DFT results

When the (331) facet of ordered W₀.₅Mo₀.₅Tc in #225 is calculated with r2SCAN, the work function φ is 4.5 eV.
We ran r2SCAN+rVV10 on the (211) facet of Ag1 Nb3 in #223 and found that its work function φ is 4.0 eV.